* Po2Te3 (P3121): r²SCAN+rVV10 E_f -0.02 eV/atom
* SiS2 (I-4, No. 82): HSE06 E_f -0.73 eV/atom; vs measured: SiS2 (Ibam): formation enthalpy -250.6 kJ/mol (298 K)
* BiLa5Te4 (I4/mmm, No. 139): r²SCAN+rVV10 E_f -1.74 eV/atom
* InPr4Te3 (Pm-3m, No. 221): r²SCAN+rVV10 E_f -1.47 eV/atom
* Hf12AlMg3C4N12 (Im-3m, No. 229): r2SCAN E_f -1.61 eV/atom
* orthorhombic FeB4: r2SCAN E_f -0.09 eV/atom
* Al2Ga2BaSe7 (Pmn2_1, No. 31): r2SCAN E_f -1.17 eV/atom
* NiBaO3 (P6_3cm, No. 185): HSE06 E_f -1.75 eV/atom